We ran PBE0 on Rb2I2Cl11F (space group P1) (middle pair) (remark: doubtful: it includes the strain energy of another functional's geometry) and found that its defect pairing energy (negative when pairing is favourable) is -0.032 eV.
We ran HSE06 on the (11-20) surface of Al2IrLa (space group R3m) (6.5 Å film) and found that its density of states within about 0.2 eV of the Fermi energy is 0.575 states/eV per atom.
When the (100) surface of Ti2TaNi2Al5 (space group P4/mbm) (4.3 Å film) is calculated with HSE12s, the theoretical E_g is 0.00 eV.
When Se substituting for I in Ba4N2HI (space group R-3m) (1 in 4) is calculated with HSE06, the theoretical largest gap near E_F is 1.360 eV, the theoretical HOMO-LUMO energy gap ΔE_HL is 0.000 eV, the net spin magnetic moment per cell is 1 Bohr magnetons and the maximum atom-resolved spin moment is 0.397 Bohr magnetons.
When the (001) surface of V2Se3 (space group P-1) (7.8 Å film) is calculated with r2SCAN (remark: not the ground state), the ionization potential (IP) is 5.22 eV.
When NiFe2Mn (space group P4mm) is calculated with MEAM (force field), the C44 is 72.07 GPa, the ν_H is 0.358, the longitudinal wave velocity of the polycrystalline aggregate is 5.429 km/s, the polycrystalline transverse sound velocity is 2.555 km/s and the Debye temperature (elastic) is 376.5 K.
When the (11-20) surface of Al2PAs (space group P-6m2) (9.1 Å film) is calculated with PBEsol+D3(BJ) (remark: doubtful: it includes the strain energy of another functional's geometry), the E_surf is 0.98 J/m2.
We ran SG4 on Pb2CN2Br2 (space group C2/m) and found that its formation energy from the elements is -0.36 eV atom⁻¹.
When a neutral H interstitial in La4SnAsS2 (space group P2/m) (32-atom cell, from the pure elements) is calculated with PBEsol, the ΔE_f is -0.23 eV.
When Bi4Ni3CoZr4 (space group P-43m) is calculated with r2SCAN, the Debye temperature (elastic) is 289.3 K.
We ran PBEsol on a neutral missing O atom (v_O) in MnZnAsO (space group P4mm) (32-atom cell) (remark: doubtful) and found that its density of states within about 0.4 eV of the Fermi energy is 0.348 states/eV per atom.
We ran PET-OMat-S (machine-learned potential) on the (100) surface of CoAgAl2 (space group I-4m2) (7.3 Å film) and found that its E_surf is 1.36 J/m2.
When a Pb substitutional on Ta (Pb_Ta) (site 1 of 3) in TaTiC2 (space group P4mm) (1 in 12) is calculated with TM, the density of states within about 0.4 eV of the Fermi energy is 0.290 states/eV per atom.
We ran HSE06 on CaYIn6 (space group P4/mmm) and found that its density of states within about 0.4 eV of the Fermi energy is 0.403 states/eV per atom.
We ran HSE06 on a neutral missing Se atom (v_Se) (site 1 of 4) in ordered Cd0.75Zn0.25Se (space group Pm) (32-atom cell, from the pure elements) (remark: doubtful: it includes the strain energy of another functional's geometry) and found that its ΔE_f is 2.88 eV.
We ran r2SCAN on a slab cut parallel to the (110) plane of AlPd (about 10 Å thick, with Zn for the outermost Al) and found that its electron work function is 4.33 eV.
We ran HSE06 on a Mn substitutional on Cr (Mn_Cr) in CrHf2N3 (space group P-3m1) (1 in 8) and found that its net spin magnetic moment per cell is 20.12 Bohr magnetons and its maximum atom-resolved spin moment is 4.198 Bohr magnetons.
We ran LDA on H2V2O5 (space group C2/m) (remark: doubtful: it includes the strain energy of another functional's geometry) and found that its formation energy from the elements is -2.21 eV atom⁻¹.
We ran rigid-ion Morse (force field) on Ba2SrZn3O6 (space group C2) and found that its bulk modulus B is 77 GPa.
When the (110) surface of Ni4PdPt3 (space group P4mm) (7.6 Å film) is calculated with PBEsol, the average distance from each atom to its closest neighbor is 2.494 Å, the film thickness (nucleus to nucleus) is 5.798 Å and the smallest interatomic separation is 2.322 Å.
When the (010) surface of ZnHg2Cd2S5 (space group Cm) (6.1 Å film) is calculated with HSE06, the electron affinity is 3.97 eV.
We ran r2SCAN on IrMo2Nb (space group Ama2) and found that its density of states within about 0.4 eV of the Fermi energy is 0.963 states/eV per atom.
When strontium thioaluminate (space group I422) is calculated with PBEsol, the mean atomic volume is 22.8 Å³ per atom.
When the (100) surface of CoIr3 (space group Imm2) (4.0 Å film) is calculated with MACE-MPA-0 (machine-learned potential), the E_surf is 2.64 J/m2.
When a neutral Mg antisite on the Zn site (Mg_Zn) (site 2 of 5) in Zn5CdMg2O8 (space group R3m) (48-atom cell) is calculated with RS-DDH, the theoretical largest gap near E_F is 2.388 eV and the theoretical HOMO-LUMO energy gap ΔE_HL is 2.388 eV.
When N substituting for C (next to 3 Hf and 3 W) in Hf2Nb2WC5 (space group R3m) (1 in 20) is calculated with r2SCAN+D3(BJ)-ATM, the substitution energy is -1.33 eV.
When a vanadium substitutional on U in ZnUBa2O6 (space group Fm-3m) (1 in 4) is calculated with GAM (remark: doubtful: it includes the strain energy of another functional's geometry), the substitution energy is 5.86 eV.
When the (0001) surface of Al4Co3 (space group R-3m) (6.4 Å film) is calculated with PBEsol, the E_surf is 1.87 J/m2.
When Te substituting for Br (next to 3 Mn) in a sheet of PbMn2Br6 (1 in 18) is calculated with BEEF-vdW, the electron work function is 5.81 eV.
We ran PBEsol on Np2Ni2In (space group P4/mbm) (remark: not the ground state) and found that its mean atomic volume is 18.4 Å³ per atom.
When Pd6Au5Ag (space group P2/m) is calculated with r2SCAN, the formation energy from the elements is -0.10 eV atom⁻¹.
We ran LDA on the (100) surface of La2YNi2B2N3 (space group I4/mmm) (7.3 Å film) and found that its theoretical E_g is 0.00 eV.